First-principles data

| crystal | space group | functional | K$_{0}$ [GPa] |
|---|---|---|---|
| monoclinic S1 Sc4 Se4 Te1 | C2/m | SevenNet-0 (machine-learned potential) | 40 |
| orthorhombic Ca1 O3 Pd1 | Cmcm | PBEsol | 157 |
| orthorhombic B2 Co1 Pt1 | Amm2 | HSE06 | 311 |
| rhombohedral As2 Pb1 Zn1 | R3m | PET-OMat-S (machine-learned potential) | 45 |